amorphous form of Ga2O3, Ga atom (bonded to 4 O; 3.69 Å from the defect) at an O vacancy (charge +2; the missing O was bonded to 3 Ga; nearest metals Ga at 2.1 Å, Ga at 2.4 Å, Ga at 3.0 Å, Ga at 3.2 Å and Ga at 3.5 Å) | LAK on r2SCAN geometries (remark: such values missed their lab check; a learned potential made the glass; the structure isn't a minimum in HSE06; includes a lasting rearrangement of the glass; the sign means little, as η is near 1) | C_Q(⁷¹Ga): -15.6 MHz
low-density a-InGaZnO4 model with ρ = 4.75 g·cm⁻³, Ga atom (bonded to 4 O; 3.44 Å from the defect) at interstitial H (charge -1; as a hydroxyl; nearest metals Zn at 2.5 Å, In at 2.6 Å, Zn at 2.6 Å, In at 3.0 Å and Zn at 3.0 Å) | r²SCAN (remark: such values missed their lab check; a learned potential made the glass; it may ionize in a larger cell; metals trap two of the electrons, and in HSE06 such forms are almost never as stable as charge +1) | C_Q(⁷¹Ga): 21.2 MHz | electric field gradient asymmetry parameter: 0.31
amorphous gallium zinc oxide with an atomic Ga:Zn ratio of 1:1, Ga atom (bonded to 4 O at 1.81 to 1.89 Å), no defects, quench #2 | LAK on r2SCAN geometries (remark: such values missed their lab check; a learned potential made the glass) | C_Q(⁷¹Ga): 18.2 MHz
amorphous 10:1:1 indium-gallium-zinc oxide, Ga atom (bonded to 5 O at 1.89 to 2.04 Å), no defects, quench #3 | LAK on r2SCAN geometries (remark: such values missed their lab check; a learned potential made the glass) | C_Q(⁷¹Ga): -9.1 MHz
amorphous 1:2:1 indium-gallium-zinc oxide, Ga atom (with a share of the trapped electrons; neighbours O at 1.90, 1.90 and 1.95 Å; nearest metal In at 2.60 Å; 2.38 Å from the defect) at interstitial H (charge -1; as a hydroxyl; nearest metals Ga at 2.4 Å, In at 2.5 Å, Ga at 2.8 Å, Ga at 2.9 Å and In at 3.0 Å) | LAK on r2SCAN geometries (remark: such values missed their lab check; a learned potential made the glass; it may ionize in a larger cell; metals trap two of the electrons, and in HSE06 such forms are almost never as stable as charge +1; includes a lasting rearrangement of the glass) | C_Q(⁷¹Ga): -19.9 MHz | electric field gradient asymmetry parameter: 0.68
amorphous Ga-Zn oxide (Ga:Zn = 1:2), Ga atom (bonded to 4 O; 3.74 Å from the defect) at interstitial H (charge -1; as a hydroxyl; nearest metals Zn at 2.4 Å, Ga at 2.4 Å, Zn at 2.4 Å, Zn at 2.7 Å and Zn at 2.7 Å) | r²SCAN (remark: such values missed their lab check; a learned potential made the glass; metals trap two of the electrons, and in HSE06 such forms are almost never as stable as charge +1) | C_Q(⁷¹Ga): -9.2 MHz | electric field gradient asymmetry parameter: 0.48
amorphous gallium zinc oxide with an atomic Ga:Zn ratio of 2:1, Ga atom (bonded to 4 O; 2.37 Å from the defect) at interstitial H (charge -1; as a hydroxyl; nearest metals Ga at 2.4 Å, Zn at 2.4 Å, Ga at 2.7 Å, Ga at 2.9 Å and Ga at 2.9 Å) | HSE06 on r2SCAN geometries (remark: such values missed their lab check; a learned potential made the glass; metals trap two of the electrons, and in HSE06 such forms are almost never as stable as charge +1; includes a lasting rearrangement of the glass) | C_Q(⁷¹Ga): 17.2 MHz
amorphous In-Ga-Zn oxide (In:Ga:Zn = 2:2:1), Ga atom (bonded to 4 O; 3.46 Å from the defect) at interstitial H (charge +1; as a hydroxyl; nearest metals Zn at 2.4 Å, In at 2.4 Å, Zn at 2.6 Å, Ga at 2.7 Å and Zn at 2.9 Å) | r²SCAN (remark: such values missed their lab check; a learned potential made the glass) | C_Q(⁷¹Ga): 20.2 MHz | electric field gradient asymmetry parameter: 0.60
amorphous 1:3:2 indium-gallium-zinc oxide, Ga atom (bonded to 5 O at 1.85 to 2.04 Å), no defects, quench #3 | HSE06 on r2SCAN geometries (remark: such values missed their lab check; a learned potential made the glass) | C_Q(⁷¹Ga): -22.5 MHz